Relaxed structures from a DFT study of these cases:
- H2 adsorbed on a full inhibitor layer of octylphosphonic acid (bound by OctPO3H2 + OH* → PC8H18O3* + H2O; 4.1 per nm²) on amorphous SiO2 with 4.1 OH per nm²
- the reaction C8H18O3P* + H2 → OctPO3H2 + H* at a full inhibitor layer of octylphosphonic acid (bound by OctPO3H2 + OH* → PC8H18O3* + H2O; 4.1 per nm²) on amorphous SiO2 with 4.1 OH per nm²

They can include metastable forms and reference structures, such as a clean host or a free molecule. Learned potentials proposed many of the starting structures, and made any amorphous part.

A slab (C48H114O72P6Si29), relaxed in r2SCAN+rVV10 with the first 34 atoms held:
269
Lattice="12.0481 0 0 -0.1842 12.0409 0 0 0 37.5" pbc="T T F"
H 6.495 8.504 6
H 1.397 2.37 6.221
H 5.891 4.253 6.189
H 11.44 11.547 6.236
O 0.269 11.591 6.618
O 0.771 2.226 6.933
O 8.161 3.645 7.092
H 10.633 4.226 7.212
Si 6.606 3.958 7.436
Si 6.571 8.685 7.449
Si 0.771 0.764 7.654
O 7.192 10.182 7.743
H 2.94 4.14 7.884
Si 9.444 3.98 8.027
O 5.941 2.668 8.148
O 7.549 7.546 8.092
O 5.076 8.57 8.086
O 2.237 0.405 8.21
O 6.488 5.182 8.481
O 9.145 0.083 8.704
O 11.695 0.874 8.784
O 9.067 5.368 8.81
O 3.884 10.753 8.875
O 9.703 2.679 8.951
Si 7.654 6.183 8.968
Si 7.948 10.878 9.001
Si 3.326 0.06 9.347
Si 10.2 1.178 9.301
Si 4.285 9.267 9.312
O 8.806 9.659 9.647
O 2.968 8.441 9.835
O 6.863 11.426 10.101
O 5.329 9.28 10.562
O 2.308 11.819 10.685
Si 2.988 4.295 9.331
O 2.927 5.885 9.491
O 4.47 1.172 9.667
Si 5.359 2.531 9.686
O 4.372 3.766 9.975
O 1.788 3.554 10.133
O 7.348 6.426 10.547
Si 2.823 7.031 10.596
O 10.284 1.071 10.906
O 6.471 2.653 10.901
Si 9.219 9.473 11.204
O 1.392 6.86 11.34
O 10.722 9.978 11.426
O 11.704 3.234 11.525
O 4.138 7.015 11.56
O 9.004 3.169 11.743
Si 1.272 3.313 11.653
O 8.999 7.979 11.74
Si 7.113 11.462 11.69
Si 10.412 2.354 11.896
Si 4.951 8.392 11.904
Si 7.665 7.08 11.996
Si 1.994 0.309 12.123
Si 7.579 2.463 12.088
O 8.259 10.422 12.081
O 7.823 0.865 12.152
O 1.959 1.939 12.221
O 0.294 11.86 12.298
O 6.394 7.993 12.505
O 1.621 4.6 12.593
O 5.825 11.075 12.59
Si 11.455 10.594 12.72
Si 1.111 6.137 12.777
O 3.895 9.205 12.837
O 7.954 6.065 13.207
O 0.333 9.38 13.234
O 11.619 6.175 13.329
O 2.701 11.603 13.262
O 10.637 1.83 13.397
O 7.334 2.823 13.686
O 1.87 7.16 13.806
O 10.395 11.196 13.812
Si 3.289 10.241 13.926
Si 5.879 11.175 14.212
Si 10.365 0.643 14.439
Si 1.095 8.496 14.358
O 6.258 0.672 14.51
O 4.06 4.852 14.497
O 7.139 10.246 14.71
H 3.134 4.67 14.819
Si 7.941 6.364 14.843
Si 11.068 6.664 14.8
O 9.532 7.039 14.808
Si 7.446 1.689 14.86
O 6.305 5.72 14.916
O 2.241 9.49 14.914
O 4.528 10.647 14.876
O 8.854 0.884 14.984
O -0.069 7.929 15.329
O 7.3 7.837 15.437
O 1.655 4.512 15.496
O 11.476 0.843 15.615
P 4.992 5.401 15.623
H 4.441 7.721 15.643
H 9.788 9.476 15.662
O 11.361 5.482 15.905
P 7.462 9.285 15.892
O 8.429 5.277 16.025
H 3.158 6.71 16.273
C 4.239 6.882 16.315
O 7.037 2.149 16.383
P 0.563 4.695 16.475
C 9.074 9.674 16.46
H 9.075 10.754 16.632
O 5.156 4.387 16.744
H 4.672 2.888 16.832
P 11.82 0.175 17.019
O 4.621 1.894 17.009
H 10.928 3.394 16.98
O 11.955 3.375 16.971
O 6.421 9.501 17.004
O 11.614 10.747 17.017
H 2.104 0.107 17.108
O 9.457 3.29 17.121
O 5.942 11.907 17.135
H 1.573 1.786 17.229
H 6.185 10.497 17.153
P 6.041 1.336 17.336
P 8.674 4.551 17.369
H 6.444 4.377 17.479
C 1.369 0.774 17.569
H 3.799 9.163 17.556
H 10.264 1.601 17.677
H 1.496 6.522 17.712
C 4.685 7.203 17.743
H 5.758 7.405 17.75
H 10.501 8.736 17.717
H 8.922 7.957 17.776
C 9.429 8.926 17.753
O 10.693 0.776 17.973
C 1.121 5.526 17.964
O 7.293 4.381 18.063
H 3.102 4.66 18.087
H 10.354 6.098 18.146
C 3.927 8.398 18.329
H 4.538 6.322 18.372
C 9.527 5.549 18.598
H 0.257 5.667 18.619
H 2.914 8.075 18.6
C 2.185 4.686 18.683
H 1.839 3.649 18.76
H 8.152 0.38 18.932
H 9.498 10.735 18.87
C 6.446 1.694 19.033
H 8.551 2.082 18.964
H 8.812 6.282 18.978
C 9.081 9.732 19.002
C 1.433 0.655 19.101
H 7.993 9.845 19.078
H 5.411 9.694 19.203
H 3.238 11.896 19.199
H 3.354 1.597 19.343
H 6.204 2.726 19.29
C 7.883 1.334 19.394
H 10.762 3.949 19.363
H 0.769 11.762 19.417
H 0.841 1.463 19.549
C 4.601 9.042 19.546
H 5.747 1.044 19.569
C 2.851 0.675 19.654
C 10.004 4.644 19.742
H 11.49 8.246 19.667
H 11.57 9.975 19.868
H 2.692 6.281 20.039
H 3.878 9.696 20.046
H 9.169 4.023 20.087
C 2.475 5.208 20.085
H 5.895 7.399 20.072
H 4.579 4.791 20.325
C 11.156 9.064 20.318
C 9.633 9.156 20.304
H 9.196 8.17 20.507
H 3.536 3.41 20.615
H 11.365 6.086 20.596
C 5.184 8.073 20.567
H 9.941 0.117 20.687
H 1.568 5.107 20.694
C 3.626 4.491 20.782
C 8.114 1.236 20.895
H 10.179 1.834 20.878
C 10.567 5.411 20.929
H 4.394 7.432 20.979
H 1.431 7.739 21.107
H 1.666 9.47 21.055
H 9.309 9.802 21.131
C 2.888 0.542 21.174
C 9.577 0.991 21.239
H 4.64 11.646 21.244
H 7.497 0.427 21.306
H 6.623 9.502 21.283
H 7.769 2.157 21.386
H 9.789 6.056 21.356
H 4.861 1.34 21.472
H 2.126 11.699 21.476
H 2.375 1.401 21.632
H 11.848 3.804 21.56
C 4.3 0.436 21.735
C 1.219 8.666 21.653
C 5.905 8.784 21.704
C 11.757 8.871 21.705
C 11.106 4.481 22.006
H 7.357 7.243 22.039
H 11.288 8.014 22.204
C 3.66 4.751 22.284
H 5.188 9.379 22.285
H 11.525 9.745 22.327
H 10.295 3.837 22.37
H 3.655 5.832 22.471
H 11.592 11.968 22.458
H 4.924 3.061 22.624
C 6.64 7.825 22.631
C 9.821 0.789 22.727
H 2.73 4.366 22.723
H 5.775 4.592 22.68
H 11.791 1.639 22.813
H 0.525 5.829 22.81
H 2.962 8.464 22.942
C 4.845 4.092 22.983
H 5.923 7.102 23.034
C 1.882 8.618 23.022
C 11.298 0.695 23.079
H 9.119 11.919 23.06
C 4.357 0.241 23.242
C 11.737 5.218 23.177
H 9.366 1.614 23.292
H 6.163 11.469 23.277
H 8.095 9.243 23.388
H 3.66 11.348 23.508
H 6.278 1.154 23.557
H 11.007 5.921 23.593
H 1.475 7.808 23.633
H 1.719 9.551 23.569
H 3.797 1.044 23.738
C 5.777 0.208 23.794
H 0.852 3.534 23.814
C 7.363 8.526 23.772
C 0.193 4.283 24.269
H 1.353 11.73 24.293
H 7.897 7.818 24.41
H 6.661 9.079 24.401
C 11.551 0.39 24.55
C 4.738 4.07 24.506
H 1.418 1.388 24.729
H 11.394 3.724 24.687
H 3.781 3.611 24.782
H 4.117 6.145 24.76
H 10.932 11.454 24.792
C 0.982 0.402 24.907
H 5.516 3.415 24.912
H 1.835 5.476 24.974
H 5.844 5.873 24.985
H 11.015 1.121 25.166
C 4.854 5.443 25.158
C 5.632 12.005 25.295
C 0.945 4.991 25.393
H 11.883 6.863 25.494
H 5.16 11.051 25.547
H 6.655 11.982 25.674
H 5.276 0.747 25.833
H 1.153 0.144 25.954
H 1.313 4.242 26.102
C 0.109 6.026 26.138
H 4.702 5.385 26.237
H 11.231 5.584 26.517
H 0.655 6.435 26.989

A slab (C48H116O72P6Si29), relaxed in r2SCAN+rVV10 with the first 34 atoms held:
271
Lattice="12.0481 0 0 -0.1842 12.0409 0 0 0 37.5" pbc="T T F"
H 6.495 8.504 6
H 1.397 2.37 6.221
H 5.891 4.253 6.189
H 11.44 11.547 6.236
O 0.269 11.591 6.618
O 0.771 2.226 6.933
O 8.161 3.645 7.092
H 10.633 4.226 7.212
Si 6.606 3.958 7.436
Si 6.571 8.685 7.449
Si 0.771 0.764 7.654
O 7.192 10.182 7.743
H 2.94 4.14 7.884
Si 9.444 3.98 8.027
O 5.941 2.668 8.148
O 7.549 7.546 8.092
O 5.076 8.57 8.086
O 2.237 0.405 8.21
O 6.488 5.182 8.481
O 9.145 0.083 8.704
O 11.695 0.874 8.784
O 9.067 5.368 8.81
O 3.884 10.753 8.875
O 9.703 2.679 8.951
Si 7.654 6.183 8.968
Si 7.948 10.878 9.001
Si 3.326 0.06 9.347
Si 10.2 1.178 9.301
Si 4.285 9.267 9.312
O 8.806 9.659 9.647
O 2.968 8.441 9.835
O 6.863 11.426 10.101
O 5.329 9.28 10.562
O 2.308 11.819 10.685
Si 2.99 4.296 9.331
O 2.931 5.887 9.489
O 4.47 1.172 9.667
Si 5.36 2.531 9.686
O 4.373 3.765 9.976
O 1.788 3.558 10.134
O 7.346 6.427 10.546
Si 2.824 7.031 10.595
O 10.284 1.07 10.906
O 6.472 2.652 10.902
Si 9.218 9.473 11.204
O 1.392 6.857 11.337
O 10.72 9.979 11.427
O 11.703 3.234 11.523
O 4.138 7.015 11.561
O 9.004 3.169 11.745
Si 1.272 3.314 11.654
O 8.999 7.978 11.738
Si 7.112 11.462 11.69
Si 10.412 2.353 11.897
Si 4.95 8.392 11.905
Si 7.665 7.081 11.994
Si 1.993 0.31 12.122
Si 7.579 2.462 12.09
O 8.257 10.42 12.082
O 7.824 0.864 12.154
O 1.96 1.94 12.22
O 0.291 11.864 12.294
O 6.395 7.995 12.504
O 1.617 4.601 12.595
O 5.823 11.078 12.59
Si 11.455 10.597 12.72
Si 1.108 6.139 12.775
O 3.897 9.206 12.84
O 7.95 6.063 13.202
O 0.338 9.385 13.23
O 11.615 6.18 13.322
O 2.697 11.602 13.261
O 10.64 1.831 13.398
O 7.337 2.82 13.689
O 1.867 7.163 13.803
O 10.399 11.198 13.815
Si 3.288 10.242 13.928
Si 5.877 11.174 14.212
Si 10.372 0.645 14.443
Si 1.093 8.499 14.356
O 6.263 0.668 14.516
O 4.05 4.885 14.495
O 7.132 10.238 14.708
H 3.125 4.699 14.819
Si 7.938 6.363 14.838
Si 11.062 6.67 14.792
O 9.527 7.045 14.802
Si 7.451 1.686 14.863
O 6.301 5.726 14.918
O 2.241 9.489 14.916
O 4.524 10.653 14.878
O 8.86 0.884 14.988
O -0.075 7.933 15.324
O 7.3 7.833 15.444
O 1.658 4.534 15.5
O 11.486 0.848 15.616
P 4.989 5.408 15.626
H 4.453 7.733 15.689
H 9.779 9.473 15.673
O 11.354 5.486 15.895
P 7.454 9.283 15.895
O 8.435 5.258 15.996
H 3.169 6.716 16.307
C 4.251 6.883 16.347
O 7.042 2.146 16.386
P 0.559 4.709 16.472
C 9.062 9.681 16.465
H 9.065 10.763 16.625
O 5.152 4.376 16.732
H 4.673 2.877 16.834
H 2.132 0.153 17.028
P 11.837 0.167 17.014
O 4.629 1.885 17.023
H 10.933 3.396 16.973
O 11.96 3.384 16.962
O 6.406 9.494 17.002
O 11.619 10.74 16.997
O 9.465 3.287 17.117
H 6.178 10.491 17.157
O 5.955 11.903 17.15
P 6.051 1.333 17.346
H 1.554 1.798 17.315
P 8.676 4.548 17.349
H 6.439 4.367 17.453
C 1.391 0.752 17.567
H 3.799 9.133 17.623
H 10.288 1.595 17.685
H 1.535 6.516 17.705
H 10.481 8.751 17.74
C 4.705 7.179 17.779
H 5.778 7.38 17.781
H 8.897 7.982 17.803
C 9.41 8.948 17.769
O 10.722 0.772 17.979
O 7.291 4.377 18.036
C 1.098 5.547 17.964
H 10.326 6.13 18.126
H 3.017 4.562 18.188
H 4.561 6.287 18.395
C 3.951 8.365 18.389
C 9.513 5.561 18.576
H 0.219 5.75 18.582
C 2.083 4.668 18.748
H 2.947 8.032 18.68
H 1.662 3.66 18.843
H 8.179 0.396 18.917
H 9.493 10.768 18.863
C 6.466 1.7 19.039
H 8.569 2.098 18.964
H 8.781 6.276 18.958
C 9.06 9.773 19.003
C 1.499 0.498 19.08
H 7.973 9.903 19.066
H 3.375 11.921 19.097
H 5.428 9.685 19.24
H 6.225 2.732 19.291
H 0.928 11.539 19.305
C 7.907 1.344 19.391
H 3.33 1.588 19.416
H 10.819 4.025 19.361
C 2.917 0.595 19.629
H 5.771 1.055 19.586
H 0.848 1.203 19.61
C 4.643 9.01 19.596
C 10.006 4.666 19.721
H 11.42 8.224 19.71
H 11.551 9.954 19.863
H 9.202 3.988 20.027
C 2.355 5.212 20.143
H 2.781 6.219 20.073
H 6.008 7.411 20.071
H 3.919 9.643 20.124
C 11.11 9.069 20.337
C 9.59 9.205 20.316
H 4.266 4.28 20.505
H 6.977 4.798 20.524
H 9.125 8.235 20.534
C 5.275 8.042 20.588
H 10 0.152 20.666
H 1.4 5.321 20.672
H 11.251 6.162 20.652
C 8.149 1.232 20.89
H 10.202 1.872 20.856
H 2.883 3.293 20.945
C 10.467 5.452 20.939
C 3.271 4.319 20.968
H 4.517 7.356 20.989
H 1.637 9.299 21.023
C 2.969 0.316 21.129
H 9.283 9.873 21.131
C 9.62 1.017 21.221
H 6.867 4.982 21.238
H 1.281 7.602 21.222
H 4.823 11.663 21.165
H 7.553 0.406 21.296
H 9.635 6.059 21.317
H 6.664 9.505 21.333
H 2.326 11.38 21.331
H 7.789 2.14 21.393
H 4.824 1.326 21.548
C 4.377 0.337 21.711
H 2.346 1.049 21.66
H 11.792 3.918 21.663
C 1.141 8.583 21.689
C 5.974 8.753 21.74
C 11.699 8.899 21.731
H 7.491 7.27 22.045
C 10.979 4.548 22.051
H 11.169 8.103 22.27
H 5.237 9.31 22.334
H 11.53 9.816 22.31
H 11.858 0.006 22.431
H 10.182 3.856 22.352
C 3.389 4.764 22.421
H 3.781 5.788 22.461
C 6.748 7.805 22.647
C 9.883 0.821 22.707
H 11.831 1.724 22.756
H 5.302 3.909 22.929
H 2.383 4.808 22.86
C 11.367 0.773 23.044
H 3.952 2.798 23.04
H 0.246 5.98 22.961
H 6.064 7.041 23.034
H 2.877 8.353 22.981
H 9.213 11.937 23.046
C 1.815 8.602 23.054
C 4.431 0.011 23.197
H 9.41 1.633 23.276
C 4.256 3.827 23.255
C 11.472 5.32 23.265
H 6.304 11.429 23.253
H 8.149 9.261 23.432
H 3.836 11.047 23.365
H 1.735 9.59 23.515
H 6.246 1.088 23.599
H 10.669 5.978 23.616
H 3.775 0.696 23.747
H 1.35 7.886 23.737
C 5.834 0.088 23.784
C 7.442 8.512 23.802
H 0.63 3.71 24.008
H 1.433 11.81 24.253
C 11.941 4.42 24.401
H 7.998 7.812 24.43
H 6.719 9.029 24.439
C 11.646 0.503 24.516
H 1.526 1.491 24.602
C 1.084 0.519 24.841
H 11.096 3.814 24.754
C 4.165 4.057 24.761
H 4.019 6.23 24.756
H 11.032 11.574 24.791
H 5.665 5.616 24.923
H 11.124 1.251 25.124
H 3.128 3.895 25.079
C 4.624 5.439 25.208
H 1.385 5.729 25.226
H 4.762 3.294 25.272
C 5.677 11.828 25.276
H 5.266 10.836 25.481
C 0.504 5.178 25.576
H 11.285 6.951 25.581
H 6.693 11.857 25.676
H 5.26 0.51 25.832
H 1.277 0.316 25.896
H 0.87 4.457 26.313
H 4.553 5.55 26.291
C 11.585 6.144 26.253
H 10.678 5.627 26.575
H -0.011 6.603 27.133

A slab (C48H116O72P6Si29), relaxed in r2SCAN+rVV10 with the first 34 atoms held:
271
Lattice="12.0481 0 0 -0.1842 12.0409 0 0 0 37.5" pbc="T T F"
H 6.495 8.504 6
H 1.397 2.37 6.221
H 5.891 4.253 6.189
H 11.44 11.547 6.236
O 0.269 11.591 6.618
O 0.771 2.226 6.933
O 8.161 3.645 7.092
H 10.633 4.226 7.212
Si 6.606 3.958 7.436
Si 6.571 8.685 7.449
Si 0.771 0.764 7.654
O 7.192 10.182 7.743
H 2.94 4.14 7.884
Si 9.444 3.98 8.027
O 5.941 2.668 8.148
O 7.549 7.546 8.092
O 5.076 8.57 8.086
O 2.237 0.405 8.21
O 6.488 5.182 8.481
O 9.145 0.083 8.704
O 11.695 0.874 8.784
O 9.067 5.368 8.81
O 3.884 10.753 8.875
O 9.703 2.679 8.951
Si 7.654 6.183 8.968
Si 7.948 10.878 9.001
Si 3.326 0.06 9.347
Si 10.2 1.178 9.301
Si 4.285 9.267 9.312
O 8.806 9.659 9.647
O 2.968 8.441 9.835
O 6.863 11.426 10.101
O 5.329 9.28 10.562
O 2.308 11.819 10.685
Si 2.99 4.295 9.33
O 2.932 5.886 9.489
O 4.47 1.172 9.666
Si 5.36 2.53 9.686
O 4.373 3.765 9.976
O 1.788 3.558 10.134
O 7.345 6.428 10.546
Si 2.825 7.031 10.595
O 10.283 1.07 10.905
O 6.471 2.651 10.902
Si 9.218 9.472 11.204
O 1.393 6.859 11.336
O 10.721 9.977 11.426
O 11.702 3.235 11.522
O 4.137 7.016 11.562
O 9.003 3.168 11.744
Si 1.271 3.314 11.653
O 8.997 7.977 11.74
Si 7.113 11.46 11.69
Si 10.411 2.354 11.895
Si 4.949 8.394 11.905
Si 7.662 7.081 11.994
Si 1.993 0.311 12.122
Si 7.578 2.461 12.089
O 8.259 10.42 12.082
O 7.823 0.863 12.153
O 1.958 1.94 12.22
O 0.292 11.863 12.294
O 6.393 7.995 12.506
O 1.616 4.601 12.595
O 5.827 11.071 12.593
Si 11.456 10.595 12.718
Si 1.108 6.139 12.773
O 3.894 9.207 12.838
O 7.943 6.062 13.203
O 0.338 9.383 13.229
O 11.614 6.183 13.317
O 2.698 11.604 13.263
O 10.64 1.832 13.395
O 7.335 2.817 13.688
O 1.866 7.162 13.804
O 10.4 11.197 13.813
Si 3.287 10.242 13.928
Si 5.88 11.166 14.215
Si 10.373 0.645 14.44
Si 1.093 8.498 14.356
O 6.268 0.661 14.518
O 4.055 4.867 14.501
O 7.131 10.228 14.715
H 3.128 4.686 14.822
Si 7.939 6.358 14.838
Si 11.061 6.67 14.788
O 9.526 7.045 14.799
Si 7.452 1.683 14.862
O 6.303 5.717 14.929
O 2.239 9.49 14.916
O 4.524 10.649 14.879
O 8.863 0.883 14.987
O -0.076 7.932 15.322
O 1.66 4.532 15.503
O 7.302 7.824 15.456
O 11.49 0.85 15.61
P 4.986 5.403 15.632
H 4.487 7.736 15.69
H 9.78 9.472 15.676
O 11.354 5.483 15.887
P 7.455 9.275 15.904
O 8.446 5.245 15.985
H 3.16 6.74 16.245
C 4.241 6.886 16.333
O 7.043 2.145 16.384
P 0.558 4.711 16.471
C 9.065 9.68 16.471
H 9.063 10.763 16.625
O 5.144 4.382 16.749
H 4.673 2.874 16.84
H 2.142 0.166 17.01
P 11.846 0.168 17.005
O 4.631 1.881 17.022
H 10.933 3.396 16.975
O 11.96 3.387 16.966
O 6.407 9.484 17.011
O 11.631 10.74 16.986
O 9.468 3.281 17.12
H 6.179 10.48 17.168
O 5.962 11.901 17.153
P 6.055 1.331 17.346
H 1.555 1.805 17.307
P 8.68 4.543 17.343
H 6.438 4.37 17.451
C 1.399 0.758 17.555
H 3.819 9.153 17.587
H 10.297 1.592 17.682
H 1.563 6.509 17.692
H 10.493 8.756 17.744
C 4.634 7.167 17.786
H 5.714 7.332 17.848
H 8.907 7.991 17.823
C 9.422 8.955 17.777
O 10.731 0.769 17.974
O 7.295 4.379 18.028
C 1.094 5.558 17.96
H 10.326 6.133 18.116
H 2.979 4.522 18.233
H 4.429 6.277 18.387
C 3.902 8.384 18.363
C 9.514 5.562 18.566
H 0.211 5.798 18.559
H 2.872 8.105 18.62
C 2.038 4.665 18.775
H 8.182 0.398 18.912
H 1.586 3.672 18.878
H 8.778 6.276 18.944
H 9.528 10.778 18.866
C 6.472 1.705 19.036
H 8.576 2.099 18.953
C 9.079 9.79 19.006
C 1.513 0.497 19.065
H 7.994 9.938 19.058
H 3.406 11.987 19.072
H 6.235 2.74 19.283
H 5.554 9.411 19.251
H 0.968 11.526 19.281
C 7.914 1.347 19.384
H 3.31 1.638 19.428
H 10.838 4.049 19.367
C 2.927 0.629 19.618
H 5.778 1.066 19.589
H 0.842 1.181 19.6
C 4.594 8.999 19.578
C 10.007 4.673 19.716
H 11.457 8.288 19.771
H 4.003 9.85 19.934
H 9.212 3.979 20.008
H 11.548 10.017 19.982
H 2.771 6.21 20.094
C 2.303 5.222 20.167
C 9.582 9.219 20.327
H 5.26 7.104 20.392
C 11.102 9.109 20.406
H 6.956 4.753 20.483
H 9.13 8.237 20.52
H 4.165 4.211 20.574
H 10.008 0.153 20.653
H 1.342 5.375 20.674
H 11.209 6.188 20.675
H 10.215 1.872 20.848
C 4.861 8.06 20.751
C 8.16 1.238 20.882
C 10.431 5.463 20.944
H 2.731 3.29 20.99
C 3.163 4.298 21.017
C 2.983 0.317 21.111
H 9.234 9.87 21.139
H 4.859 11.741 21.131
C 9.631 1.017 21.211
H 6.858 4.778 21.221
H 6.797 8.86 21.203
H 7.563 0.413 21.29
H 9.581 6.056 21.307
H 3.921 7.825 21.267
H 1.599 9.34 21.262
H 2.372 11.361 21.287
H 7.805 2.148 21.386
H 1.249 7.636 21.411
H 4.797 1.377 21.583
C 4.386 0.367 21.703
H 2.332 1.014 21.657
H 11.765 3.95 21.694
C 5.857 8.661 21.736
C 11.618 8.91 21.826
C 1.064 8.609 21.88
C 10.933 4.564 22.065
H 5.494 9.639 22.076
H 10.14 3.858 22.345
H 11.066 8.097 22.314
H 11.873 0.007 22.425
H 11.403 9.811 22.415
C 3.276 4.74 22.472
H 3.733 5.735 22.522
H 6.358 6.762 22.609
C 9.894 0.816 22.696
H 11.838 1.727 22.745
H 2.265 4.846 22.889
C 6.144 7.784 22.947
C 11.377 0.774 23.035
H 5.118 3.762 23.014
H 0.163 6.005 23.013
H 9.228 11.928 23.031
H 3.699 2.738 23.09
H 8.23 8.32 23.196
H 6.354 11.523 23.205
C 4.259 12.016 23.173
H 9.418 1.623 23.269
C 4.063 3.745 23.319
C 11.383 5.34 23.293
H 2.695 8.377 23.306
C 1.629 8.62 23.293
H 3.897 10.985 23.289
H 10.566 5.994 23.619
H 5.243 7.713 23.565
H 3.751 0.601 23.748
H 6.184 1.13 23.673
C 5.835 0.096 23.78
C 7.308 8.298 23.785
H 1.507 9.603 23.754
H 1.116 7.895 23.931
H 0.516 3.727 24.073
H 7.121 9.316 24.136
H 1.453 11.844 24.261
C 11.824 4.446 24.444
C 11.655 0.511 24.508
H 1.519 1.527 24.593
H 7.486 7.672 24.662
C 1.09 0.551 24.839
H 10.968 3.849 24.785
C 3.959 3.966 24.825
H 11.054 11.576 24.785
H 3.86 6.138 24.866
H 5.496 5.491 24.972
H 11.119 1.253 25.112
H 2.913 3.842 25.129
C 5.689 11.724 25.244
H 4.521 3.178 25.337
C 4.461 5.328 25.286
H 1.263 5.747 25.288
H 5.369 10.685 25.365
C 0.369 5.21 25.625
H 11.166 6.994 25.585
H 6.692 11.815 25.665
H 5.201 0.304 25.842
H 1.281 0.36 25.897
C 11.446 6.192 26.271
H 0.712 4.492 26.377
H 4.422 5.419 26.373
H 10.528 5.686 26.58
H 11.885 6.657 27.155
